Relaxed structures from a DFT study of Mg on Al's site next to S on N's site in AlN (P63mc)

They can include metastable forms, forms that only their symmetry keeps from distorting, and reference structures, such as a clean host or a free molecule. Many lattices were held, and may come from another functional. Learned potentials proposed many of the starting structures, and made any amorphous part.

A supercell with the defect (79 Al, 1 Mg, 79 N and 1 S atoms), relaxed in r2SCAN:
160
Lattice="-12.4285 0 0 6.2142 -5.3817 9.9579 -1.5536 13.4542 0" pbc="T T T"
Al -3.103 1.794 -0.001
Al -7.753 4.494 0
Al -4.663 4.478 0.002
Al -12.429 7.181 -0.001
Al -9.311 7.159 0.001
Al -6.209 7.176 0
Al -3.121 7.162 -0.001
S -10.874 -0.895 1.857
N -7.715 -0.901 1.901
N -4.66 -0.885 1.896
N -1.606 -0.899 1.901
N -6.214 1.791 1.898
N -3.107 1.796 1.9
N -9.293 1.85 1.902
N -0.028 1.852 1.904
N -10.877 4.49 1.9
N -7.745 4.5 1.901
N -4.663 4.478 1.902
N -1.571 4.503 1.895
N -9.307 7.147 1.903
N -6.208 7.176 1.903
N -3.125 7.151 1.9
N -0.002 7.175 1.9
N -10.843 9.812 1.898
N -1.586 9.813 1.899
N -7.761 9.862 1.905
N -4.667 9.866 1.905
Al -7.765 0.899 2.491
Al -4.66 0.903 2.489
Al -1.556 0.901 2.491
Al -9.298 3.636 2.486
Al -6.21 3.58 2.485
Al -3.108 3.588 2.486
Al -0.026 3.637 2.491
Al -10.877 6.281 2.486
Al -7.749 6.279 2.499
Al -4.67 6.265 2.498
Al -1.559 6.285 2.486
Al -9.295 8.925 2.483
Al -3.135 8.927 2.483
Al -6.212 8.961 2.497
Al 0 8.964 2.491
Al -7.729 11.66 2.489
Al -4.699 11.662 2.49
Al -10.875 1.171 2.582
Al -10.645 11.522 2.581
Al -1.783 11.523 2.58
N -9.29 -1.814 4.433
N -6.209 -1.789 4.386
N -3.111 -1.789 4.386
N -0.032 -1.814 4.433
N -7.771 0.897 4.394
N -4.66 0.897 4.39
N -1.55 0.897 4.394
N 1.552 0.936 4.433
N -9.323 3.595 4.384
N -6.214 3.578 4.378
N -3.101 3.585 4.383
N -0.004 3.598 4.392
N -7.76 6.28 4.403
N -4.666 6.275 4.402
N -1.552 6.28 4.381
N 1.55 6.279 4.381
N -9.321 8.966 4.378
N -6.213 8.965 4.402
N -3.108 8.966 4.378
N 0 8.972 4.393
Al -7.749 -0.888 5.008
Al -4.66 -0.895 4.987
Al -1.572 -0.887 5.008
Al 1.553 -0.897 4.96
Al -9.305 1.811 5.007
Al -6.212 1.792 4.981
Al -3.108 1.794 4.98
Al -0.018 1.813 5.008
Al -7.762 4.476 4.969
Al -4.66 4.469 4.967
Al -1.559 4.491 4.983
Al 1.553 4.49 4.982
Al -9.327 7.175 4.968
Al -6.212 7.175 5.015
Al -3.103 7.174 4.969
Al -0.001 7.173 4.978
Al -1.558 9.842 5.009
Al 1.558 9.842 5.009
Al -7.775 9.87 4.969
Al -4.653 9.871 4.97
N -4.656 4.452 6.849
N -9.344 7.186 6.85
N -3.084 7.185 6.85
N -6.237 -3.569 6.851
N -3.083 -3.569 6.852
N 0.002 -3.595 6.895
N 3.105 -3.593 6.895
N -7.768 -0.888 6.893
N -4.66 -0.898 6.883
N -1.552 -0.89 6.892
N 1.552 -0.899 6.863
N -6.213 1.788 6.88
N -3.104 1.786 6.877
N -0.004 1.8 6.894
N 3.108 1.792 6.891
N -7.771 4.454 6.851
N -1.555 4.485 6.88
N 1.554 4.485 6.88
N -6.213 7.176 6.943
N 0 7.176 6.874
Al -7.826 6.243 7.431
Al -4.601 6.24 7.431
Al -6.214 9.041 7.432
Al -6.218 -1.787 7.478
Al -3.102 -1.787 7.48
Al 0.002 -1.796 7.469
Al 3.105 -1.793 7.468
Al -7.766 0.903 7.481
Al -4.659 0.897 7.472
Al -1.553 0.9 7.481
Al 1.551 0.893 7.467
Al -6.213 3.585 7.466
Al -3.103 3.577 7.473
Al 0 3.594 7.478
Al 3.103 3.584 7.479
Al -1.548 6.28 7.472
Al 1.548 6.281 7.471
Al -3.111 8.965 7.473
Al 0 8.963 7.481
Al 3.111 8.966 7.473
N -4.661 -4.297 9.28
N -7.924 6.185 9.278
N -4.504 6.184 9.278
N -1.559 -4.488 9.375
N 1.554 -4.482 9.375
N 4.666 -4.485 9.375
N -6.232 -1.759 9.371
N -3.089 -1.758 9.374
N 0.004 -1.798 9.368
N 3.104 -1.792 9.368
N -4.661 0.902 9.371
N -1.541 0.898 9.373
N 1.547 0.883 9.366
N 4.656 0.907 9.375
N -6.215 3.59 9.369
N -3.086 3.553 9.37
N 0.002 3.585 9.373
N 3.084 3.557 9.373
N -1.526 6.276 9.367
N 1.527 6.279 9.367
Mg -6.214 7.177 9.478
Al -6.208 -3.559 9.944
Al -3.113 -3.56 9.944
Al -4.636 4.474 9.938
Al 4.636 4.475 9.939
Al -3.094 7.155 9.942
Al 3.094 7.158 9.942
Al -0.004 -3.592 9.956
Al -4.662 -0.892 9.953
Al 4.65 -0.883 9.955
Al -1.55 4.483 9.953
Al 1.55 4.487 9.954
Al 0 7.179 9.956
